Simulation summary

Hf₄Zr₄MoW₃Ir₄ [No. 215] by HSE06 -> ΔEf -0.5 eV/atom
chalcopyrite copper aluminum ditelluride, rhenium on the aluminum site, 1/8 substitution by LDA (remark: doubtful: it includes the strain energy of another functional's geometry) -> substitution energy E_sub 4.0 eV
CsLiMnTe₂ [No. 119], chromium on the manganese site, 1/5 substitution by HSE06 (remark: not the ground state) -> substitution energy E_sub 0.9 eV
In₃Al₃B₂N₈ [No. 35], tin on the indium site (site 2 of 2), 1/6 substitution by SCAN+rVV10 -> total magnetization of the cell 1 Bohr magnetons, max. atomic spin moment ms 0.109 Bohr magnetons
PtNiAl₂(110) surface [No. 225], d_slab = 4.2 Å by PBEsol -> electronic density of states near the Fermi level (within about 0.2 eV) 0.688 states/eV per atom
Y2AuCuSi2 [P-6m2], Zn substituting for Cu, 1 in 4 by r²SCAN+rVV10 -> substitution energy E_sub 0.1 eV
Mn₅Fe₂Ni₃(101) surface [No. 123], d_slab = 11.2 Å by HSE06 -> max. atomic spin moment ms 4.125 Bohr magnetons
Au₄Cu₃In [No. 12], neutral gold on the indium site, 32-atom host supercell by AM05 (remark: doubtful) -> electronic density of states near the Fermi level (within about 0.4 eV) 0.314 states/eV per atom